r²SCAN on r²SCAN+rVV10 geometries gives P-3m1 HfS<sub>2</sub> doped with 3.1×10^20 cm^-3 Nb on Hf sites (2.08% substitution) (bulk layered crystal, periodic array of neutral dopants, at the undoped r2SCAN+rVV10 lattice, site symmetry 2/m, no spin-orbit coupling) (remark: not checked against measurements; another form is close in energy, and other methods may prefer it) a calculated mean energy of the second-lowest majority-spin impurity band in the gap (above the valence band edge) of 1.24 eV, a calculated bottom of the second-lowest majority-spin impurity band in the gap (above the valence band edge) of 1.10 eV, a calculated top of the second-lowest majority-spin impurity band in the gap (above the valence band edge) of 1.34 eV, a filling of the second-lowest majority-spin impurity band in the gap of 0.0 %, a share on Nb of the second-lowest majority-spin impurity band in the gap of 53 % and a share on Nb's neighbors of the second-lowest majority-spin impurity band in the gap of 14 %. TASK on r²SCAN geometries predicts that AlSb (space group F-43m) doped with 5.4×10²⁰ cm⁻³ O occupying 3.12% of the Sb sublattice (periodic array of neutral dopants, undoped r2SCAN+rVV10 lattice, site symmetry 3m, no SOC) (remark: not checked against measurements) has a calculated mean energy of the second-lowest majority-spin impurity band in the gap (above the valence band edge) of 1.93 eV, a calculated bottom of the second-lowest majority-spin impurity band in the gap (above the valence band edge) of 1.72 eV, a calculated top of the second-lowest majority-spin impurity band in the gap (above the valence band edge) of 2.09 eV, a filling of the second-lowest majority-spin impurity band in the gap of 0.0 %, a share on O of the second-lowest majority-spin impurity band in the gap of 5 % and a share on O's neighbors of the second-lowest majority-spin impurity band in the gap of 27 %. LAK on r²SCAN geometries gives AlN (space group P63mc) with 1.39% C occupancy of the Al sites (6.7×10²⁰ C atoms per cm³) (dopants neutral and periodically arranged, cell fixed at undoped r2SCAN, Wyckoff site symmetry m, no SOC) (remark: not checked against measurements; another form is close in energy, and other methods may prefer it) a calculated mean energy of the second-lowest majority-spin impurity band in the gap (above the valence band edge) of 2.76 eV, a calculated bottom of the second-lowest majority-spin impurity band in the gap (above the valence band edge) of 2.74 eV, a calculated top of the second-lowest majority-spin impurity band in the gap (above the valence band edge) of 2.76 eV, a filling of the second-lowest majority-spin impurity band in the gap of 100 %, a share on C of the second-lowest majority-spin impurity band in the gap of 51 % and a share on C's neighbors of the second-lowest majority-spin impurity band in the gap of 24 %. DFT-r2SCAN gives 4H-SiC (P63mc) with Tl on 2.78% of the C sites (1.3×10²¹ cm⁻³) (periodic array of neutral dopants, site beside 4 Si (hexagonal), at the undoped r2SCAN lattice, site symmetry 3m, no spin-orbit coupling) (remark: not checked against measurements; another form is close in energy, and other methods may prefer it) a calculated mean energy of the second-lowest majority-spin impurity band in the gap (above the valence band edge) of 1.48 eV, a calculated bottom of the second-lowest majority-spin impurity band in the gap (above the valence band edge) of 1.25 eV, a calculated top of the second-lowest majority-spin impurity band in the gap (above the valence band edge) of 2.18 eV, a filling of the second-lowest majority-spin impurity band in the gap of 97 %, a share on Tl of the second-lowest majority-spin impurity band in the gap of 30 % and a share on Tl's neighbors of the second-lowest majority-spin impurity band in the gap of 25 %.